Simulation summary

Q: What does r2SCAN meta-GGA give for AgSbO2 [Pnma, #62] (remark: without LO-TO splitting)?
A: The highest phonon wavenumber at q = 0 (without LO–TO splitting) is 580 cm^-1.

Task: estimate the r2SCAN meta-GGA result for Mg2PbSiSb4 [I-4] (-0.8% biaxial strain in the (001) plane) (remark: without LO-TO splitting).
Answer: highest phonon wavenumber at q = 0 (without LO–TO splitting) 328 cm^-1

Q: What does r2SCAN meta-GGA give for L10 CoPt (+2% uniaxial strain along [001]) (remark: without LO-TO splitting)?
A: The highest phonon wavenumber at q = 0 (without LO–TO splitting) is 201 cm^-1.

Q: What does MACE-MPA-0 (machine-learned potential) give for Sc2MoC2 (scandium molybdenum carbide) [C2/c, #15] (remark: without LO-TO splitting)?
A: The highest phonon wavenumber at q = 0 (without LO–TO splitting) is 642 cm^-1.

Task: estimate the DFT (PBEsol) result for Al2ZrO5 (aluminum zirconium oxide) [Cmcm, #63] (remark: without LO-TO splitting).
Answer: highest phonon wavenumber at q = 0 (without LO–TO splitting) 837 cm^-1

Task: estimate the DFT (PBEsol) result for In2GaAlN4 [P3m1] (remark: without LO-TO splitting).
Answer: highest phonon wavenumber at q = 0 (without LO–TO splitting) 745 cm^-1

Q: What does r2SCAN meta-GGA give for Sc2Ni2Ge (scandium nickel germanide) [Immm, #71] (+3% biaxial strain in the (010) plane) (remark: without LO-TO splitting)?
A: The highest phonon wavenumber at q = 0 (without LO–TO splitting) is 268 cm^-1.

Q: What does r2SCAN meta-GGA give for A15 Cr3Pt [Pm-3n, #223] (remark: without LO-TO splitting)?
A: The highest phonon wavenumber at q = 0 (without LO–TO splitting) is 257 cm^-1.

Q: What does PET-MAD-S 1.6 (machine-learned potential) give for V2AlC MAX phase (+4.5% uniaxial strain along [1-100], other dimensions held) (remark: without LO-TO splitting)?
A: The highest phonon wavenumber at q = 0 (without LO–TO splitting) is 690 cm^-1.

Q: What does MACE-MPA-0 (machine-learned potential) give for Ca2ZnO2Br2 [C2/m, #12] (remark: without LO-TO splitting)?
A: The highest phonon wavenumber at q = 0 (without LO–TO splitting) is 650 cm^-1.

Q: What does DFT (PBEsol) give for intermetallic HfNb4 [R-3m, #166] (on the lattice of TiNb4) (remark: without LO-TO splitting)?
A: The highest phonon wavenumber at q = 0 (without LO–TO splitting) is 199 cm^-1.

Q: What does DFT (PBEsol) give for rock-salt MgSe [Fm-3m] (+4.5% biaxial strain in the (110) plane, other dimensions held) (remark: without LO-TO splitting)?
A: The highest phonon wavenumber at q = 0 (without LO–TO splitting) is 154 cm^-1.